Formula & Symmetry & Case & Functional & Remark & Result & measured \\
\hline
hexagonal CuNi$_{6}$Ge & P-6m2 & Fe replacing Ni (site 1 of 2), sublattice concentration 1/18 & PBEsol & - & unit-cell edge length a 4.967 angstrom; lattice parameter c 4.045 angstrom; average distance from the dopant site to its 12 nearest neighbors 2.487 angstrom; per-atom volume change ΔV/V$_{0}$ 0.483 % & - \\
WTaC$_{2}$ & - & film, in (11-20) orientation,, t ≈ 7 Å, outermost Ta atoms replaced with Ti & PBEsol & - & net spin moment 0.02 μ_B/atom & - \\
tetragonal Bi$_{2}$Mg$_{4}$N & I4/mmm & - & PBEsol & - & V/N 20.2 Å³ per atom & - \\
orthorhombic Ni$_{3}$RuCu$_{3}$Mo & Pmm2 & - & PBEsol & - & polycrystalline longitudinal sound velocity 5.645 km s⁻¹; transverse sound velocity v$_{t}$ of the polycrystalline aggregate 2.650 km s⁻¹; Debye temperature (elastic) 389.7 K & - \\
(101)-oriented tetragonal cuprous oxide surface & P4$_{3}$2$_{1}$2 & 10.5 Å thick film & PBEsol & doubtful: the cells may differ in a second way, such as a distortion that only some of them made, so their differences needn't come from the stated change & EA 4.76 eV & Cu2O (cuprite, Pn-3m): electron affinity 3.3 eV (approximate) \\
orthorhombic RuNbP & Pnma & - & WC & doubtful: it includes the strain energy of another functional's geometry & E$_{f}$ -0.91 eV/atom & - \\
GaAlBAs2P & C2 & - & HSE06 & - & formation energy referenced to the Imm2 phases of GaAlBP$_{3}$ and GaAlBAs$_{3}$ 9.999 meV per atom & - \\
C40 chromium disilicide & - & Br replacing Si, sublattice concentration 1/18 & DD-r²SCANH & doubtful: the moment doesn't fit the electron count, so bands are partly filled on this k-mesh & calculated electronic gap between occupied and empty levels 0.000 eV; total spin magnetic moment of the cell 1.5 Bohr magnetons; maximum atom-resolved spin moment 0.919 Bohr magnetons & - \\
monoclinic PrSr$_{2}$SbO$_{6}$ & P2$_{1}$/c & neutral Pr monovacancy, 40-atom supercell & HISS & - & calculated electronic gap between occupied and empty levels 3.777 eV; total spin magnetic moment of the cell 3 Bohr magnetons; maximum atom-resolved spin moment 1.040 Bohr magnetons & - \\
(11-20)-oriented rhombohedral BiLaCa$_{2}$O$_{6}$ surface & R-3 & 9.0 Å thick film & MACE-MPA-0 (machine-learned potential) & - & surface energy σ 0.85 J/m^2 & - \\
(010)-oriented monoclinic GaCu$_{2}$Ca$_{2}$ surface & C2/c & 11.1 Å thick film & optB88-vdW & - & E$_{vac}$ − E$_{F}$ 2.53 eV & - \\
Ti5TaRu6 & Immm & (001) surface, 6.5 Å film & HSE06 & - & calculated VBM–CBM gap 0.00 eV & - \\
(010)-oriented monoclinic Mo$_{2}$SiGe$_{3}$ surface & Cm & 8.2 Å thick film & PBEsol & - & surface energy σ 2.37 J/m^2 & - \\
monoclinic Na$_{3}$HClF & C2/m & - & SevenNet-l3i5 (machine-learned potential) & - & Debye temperature (elastic) 346.4 K & - \\
Sr-hardystonite (strontium zinc silicate) & - & Mg replacing Zn, sublattice concentration 1/4 & PET-OMat-S (machine-learned potential) & - & energy of substitution -2.62 eV & - \\
tetragonal GaRh$_{2}$YSi & P4/nmm & neutral Si monovacancy, 30-atom supercell & r²SCAN+SOC & - & near-Fermi-level density of states (DOS, window half-width ≈ 0.4 eV) 0.500 states/eV per atom & - \\
tetragonal GaInSc$_{6}$ & P4/mmm & Li replacing Ga, sublattice concentration 1/4 & LDA & doubtful: it includes the strain energy of another functional's geometry & energy of substitution 2.36 eV & - \\
hexagonal NiPtCo$_{4}$ & P6/mmm & neutral Co-on-Pt antisite defect, 36-atom supercell & PBEsol & - & near-Fermi-level density of states (DOS, window half-width ≈ 0.4 eV) 1.064 states/eV per atom; DOS spin polarization near E$_{F}$ -68.53 %; total spin magnetic moment of the cell 50.07 Bohr magnetons; maximum atom-resolved spin moment 1.807 Bohr magnetons & - \\
CaCuAl & - & (100) film, about 14 Å thick (on the ordered crystal's own axes), with Pt for the outermost Cu & r2SCAN & - & E$_{vac}$ − E$_{F}$ 4.06 eV & - \\
(110)-oriented tetragonal Al$_{2}$AuSc$_{3}$ surface & P4/mmm & 4.8 Å thick film & PET-OMat-S (machine-learned potential) & - & surface energy σ 1.17 J/m^2 & - \\
monoclinic PtHf$_{3}$S$_{4}$Te$_{4}$ & P2/m & 2D form, thickness of 2 layers & r²SCAN+D3(BJ) & - & mean distance to the closest neighbouring atom 2.624 angstrom; thickness between the outermost atoms 10.29 angstrom; average interlayer spacing 6.638 angstrom & - \\
tetragonal Cu$_{2}$ScY & P4/mmm & - & HSE06 & - & near-Fermi-level density of states (DOS, window half-width ≈ 0.2 eV) 0.500 states/eV per atom; ⟨v$_{F}$⟩ 5.544 10⁵ m/s & - \\
WSSe & Pm & sheet, 4 layers & rVV10 & doubtful & EA 4.18 eV & - \\
(110)-oriented tetragonal AuKC$_{2}$ surface & P4/mmm & 6.0 Å thick film & PBEsol & - & VBM depth below vacuum 4.97 eV & - \\
In2SnTe & I-42d & P substituting for Sn, 1 in 8 & HSE06 & - & calculated electronic gap between occupied and empty levels 0.000 eV & - \\
Cd4S3Se & Pmmm & - & PBEsol & - & near-Fermi-level density of states (DOS, window half-width ≈ 0.4 eV) 0.241 states/eV per atom & - \\
(100)-oriented tetragonal Cu$_{2}$Pd$_{5}$Sb surface & I4/mmm & 6.1 Å thick film & HSE06 & - & E$_{vac}$ − E$_{F}$ 4.68 eV & - \\
(010)-oriented α-ruthenium tetraphosphide surface & P2$_{1}$/c & 11.6 Å thick film & PBEsol & - & VBM depth below vacuum 5.16 eV & - \\
(001)-oriented monoclinic AgBS$_{2}$ surface & C2/c & 11.6 Å thick film & LAK & - & calculated VBM–CBM gap 2.28 eV & - \\
Ag2BiSbSe4 & Imma & (110) surface, 5.7 Å film & r2SCAN & - & VBM depth below vacuum 4.81 eV & - \\
(110)-oriented tetragonal CuAuPt$_{4}$ surface & P4/mmm & 9.8 Å thick film & vdW-DF3-opt2 & - & E$_{vac}$ − E$_{F}$ 5.78 eV & - \\
MgLa3AlS7 & P63 & Se substituting for S (site 3 of 3), 1 in 14 & DD-r²SCANH & - & calculated widest DOS gap near the Fermi level E$_{F}$ 3.876 eV; calculated electronic gap between occupied and empty levels 3.876 eV & - \\